Calculated properties

- tetragonal Ba<sub>4</sub>Nb<sub>3</sub>O<sub>10</sub> [I4/mmm]: SG4 density of states within about 0.4 eV of the Fermi level 0.270 states/eV per atom
- tetragonal BaLaFeNbO<sub>6</sub> [I-4]: PBEsol density of states within about 0.4 eV of the Fermi level 0.302 states/eV per atom, spin polarisation near the Fermi level -99.69 %, largest spin moment on one atom 3.508 μB
- tetragonal Mg<sub>5</sub>IrPd<sub>4</sub> [P4/mmm], Ir-site Pt, on 1 of 4 sublattice sites: HSE12 density of states within about 0.4 eV of the Fermi level 0.200 states/eV per atom
- trigonal Sc<sub>4</sub>Ga<sub>2</sub>CN [P-3m1], neutral N-on-Sc antisite defect (next to 3 C), 32-atom simulation cell: optB88-vdW density of states within about 0.4 eV of the Fermi level 0.557 states/eV per atom